compound & theory & remark & result \\
\hline
germanium adatom on palladium (100) & r2SCAN+rVV10 & this method missed its lab check on barriers; the slab's magnetism may be an artefact & hopping diffusion barrier E_hop along the lowest-barrier direction 1.204 eV; Ea (exchange mechanism, adatom with surface atom) 0.757 eV \\
single Co adatom on Ta(110) with Mn in a quarter of its top layer & RPBE & not checked against measurements; a lower route may have been missed; a lower site may have been missed; the adatom is partly embedded, or the surface buckles under it; functionals disagree on its spin; the clean slab's structure differs between functionals; the added element's arrangement is assumed & hopping diffusion barrier E_hop along the lowest-barrier direction 0.732 eV \\
germanium adatom on nickel (100) & r2SCAN+rVV10 & this method missed its lab check on barriers & hopping diffusion barrier E_hop along the lowest-barrier direction 0.773 eV; Ea (exchange mechanism, adatom with surface atom) 1.095 eV \\
adsorbed N monomer on ML 1T-ZrS2 & r2SCAN+rVV10 & this method missed its lab check on barriers; the adatom is metastable, as it's lower once it enters or rearranges the surface; it may sink or react before it hops; may depend on the cell and k-mesh & hopping diffusion barrier E_hop along the lowest-barrier direction 1.266 eV \\
a single Sb adatom on W(110) & r2SCAN+rVV10 & this method missed its lab check on barriers & hopping diffusion barrier E_hop along the lowest-barrier direction 0.683 eV \\
antimony adatom on aluminum (111) & RPBE & the same calculation in r2SCAN+rVV10 missed its lab check on barriers & hopping diffusion barrier E_hop along the lowest-barrier direction 0.219 eV \\
a single Sb adatom on bare InAs(110) & r2SCAN+rVV10 & this method missed its lab check on barriers; a lower route may have been missed & hopping diffusion barrier E_hop along the lowest-barrier direction 0.365 eV \\
a single P adatom on Rh(110) & r2SCAN+rVV10 & this method missed its lab check on barriers; the slab's magnetism may be an artefact & hopping diffusion barrier E_hop along the lowest-barrier direction 0.270 eV; adatom migration barrier for hopping in the second most favourable direction 1.139 eV \\